crystal & symmetry & system & functional & remark & electron affinity [eV] \\
\hline
InAl4AsSb4 & R3m & (11-20) surface, 4.3 Å film & HISS & - & 3.53 \\
Li$_{5}$NBr$_{2}$(010) surface & Immm, #71 & 6.0 Å slab & HSE06 & - & 1.91 \\
Hg$_{3}$STe$_{2}$(100) surface & I-4m2, #119 & 8.9 Å slab & N12-SX & - & 4.17 \\
scheelite scandium vanadate(001) surface & - & 5.3 Å slab & r2SCAN+D3(BJ) & - & 4.84 \\
NaCoF$_{3}$(110) surface & Cmcm, #63 & 11.4 Å slab & HSE06 & - & 2.28 \\
In$_{3}$AsS$_{3}$(010) surface & Cm, #8 & 6.1 Å slab & HSE06 & - & 4.25 \\
InAl3P4 & Cm & (010) surface, 7.9 Å film & mBEEF & - & 3.75 \\
CoAs2O6 & P-31m & (10-11) surface, 6.1 Å film & EV93 & not the ground state & 4.93 \\